Calculated properties

ZnMn2O4 (space group I4_1/amd, No. 141)
functional: r²SCAN+U
principal EFG component Vzz at the Zn site: -1.15 ×10²¹ V/m²
zinc electric field gradient (EFG) asymmetry parameter: 0.31
magnitude of the Zn quadrupole coupling constant: 3.40 MHz
highest nuclear quadrupole resonance frequency of zinc: 1.00 MHz
principal EFG component Vzz at the Mn site: 1.72 ×10²¹ V/m²
manganese electric field gradient (EFG) asymmetry parameter: 0.34

KBaNbSe4 (space group P2_1/m, No. 11)
functional: r²SCAN+rVV10
principal EFG component Vzz at the K site: 0.34 ×10²¹ V/m²
potassium electric field gradient (EFG) asymmetry parameter: 0.49
magnitude of the K quadrupole coupling constant: 0.501 MHz
highest nuclear quadrupole resonance frequency of potassium: 0.260 MHz
principal EFG component Vzz at the Ba site: -5.32 ×10²¹ V/m²
barium electric field gradient (EFG) asymmetry parameter: 0.91

C12H9ClN2O4 (space group P-1, No. 2)
functional: r²SCAN+rVV10
principal EFG component Vzz at the Cl site: 0.86 ×10²¹ V/m²
chlorine electric field gradient (EFG) asymmetry parameter: 0.58
magnitude of the Cl quadrupole coupling constant: 1.70 MHz
highest nuclear quadrupole resonance frequency of chlorine: 0.894 MHz

La2TiPt4Ge3 (space group P-4m2, No. 115)
functional: r²SCAN
principal EFG component Vzz at the La site: 6.14 ×10²¹ V/m²
lanthanum electric field gradient (EFG) asymmetry parameter: 0.23
magnitude of the La quadrupole coupling constant: 30.6 MHz
highest nuclear quadrupole resonance frequency of lanthanum: 6.52 MHz
principal EFG component Vzz at the Ti site: 0.96 ×10²¹ V/m²
titanium electric field gradient (EFG) asymmetry parameter: 0.00

TaRh2Te6 (space group C2/m, No. 12)
functional: r²SCAN+rVV10
principal EFG component Vzz at the Rh site: 2.73 ×10²¹ V/m²
rhodium electric field gradient (EFG) asymmetry parameter: 0.58
principal EFG component Vzz at the Ta site: 14.8 ×10²¹ V/m²
tantalum electric field gradient (EFG) asymmetry parameter: 0.85
magnitude of the Ta quadrupole coupling constant: 1135 MHz
highest nuclear quadrupole resonance frequency of tantalum: 225 MHz

LaAg4Ga8 (space group I4/mmm, No. 139)
functional: r²SCAN
principal EFG component Vzz at the La site: 1.72 ×10²¹ V/m²
lanthanum electric field gradient (EFG) asymmetry parameter: 0.00
magnitude of the La quadrupole coupling constant: 8.55 MHz
highest nuclear quadrupole resonance frequency of lanthanum: 1.83 MHz
principal EFG component Vzz at the Ag site: 1.18 ×10²¹ V/m²
silver electric field gradient (EFG) asymmetry parameter: 0.74

TaNb6Pd (space group I4/mmm)
functional: r²SCAN
principal EFG component Vzz at the Ta site: -34.6 ×10²¹ V/m²
tantalum electric field gradient (EFG) asymmetry parameter: 0.00
magnitude of the Ta quadrupole coupling constant: 2650 MHz
highest nuclear quadrupole resonance frequency of tantalum: 568 MHz

Nb2AuGa3 (space group P6_3/mmc, No. 194)
functional: r²SCAN
principal EFG component Vzz at the Nb site: -5.24 ×10²¹ V/m²
niobium electric field gradient (EFG) asymmetry parameter: 0.00
magnitude of the Nb quadrupole coupling constant: 40.6 MHz
highest nuclear quadrupole resonance frequency of niobium: 6.76 MHz
principal EFG component Vzz at the Ga site: 2.97 ×10²¹ V/m²
gallium electric field gradient (EFG) asymmetry parameter: 0.56

olivine Fe2SiS4
functional: r²SCAN
principal EFG component Vzz at the Si site: -0.44 ×10²¹ V/m²
silicon electric field gradient (EFG) asymmetry parameter: 0.28

Y3Mg3Ir2Cu (space group P-62m, No. 189)
functional: r²SCAN
principal EFG component Vzz at the Cu site: 1.38 ×10²¹ V/m²
copper electric field gradient (EFG) asymmetry parameter: 0.00
magnitude of the Cu quadrupole coupling constant: 7.33 MHz
highest nuclear quadrupole resonance frequency of copper: 3.67 MHz

BaRh2Sb2 (space group P4/nmm)
functional: r²SCAN
principal EFG component Vzz at the Ba site: 1.17 ×10²¹ V/m²
barium electric field gradient (EFG) asymmetry parameter: 0.00
magnitude of the Ba quadrupole coupling constant: 6.68 MHz
highest nuclear quadrupole resonance frequency of barium: 3.34 MHz

La2Ni4InSi3 (space group P-4m2, No. 115)
functional: r²SCAN
principal EFG component Vzz at the La site: 7.15 ×10²¹ V/m²
lanthanum electric field gradient (EFG) asymmetry parameter: 0.33
magnitude of the La quadrupole coupling constant: 35.6 MHz
highest nuclear quadrupole resonance frequency of lanthanum: 7.54 MHz
principal EFG component Vzz at the In site: -9.41 ×10²¹ V/m²
indium electric field gradient (EFG) asymmetry parameter: 0.00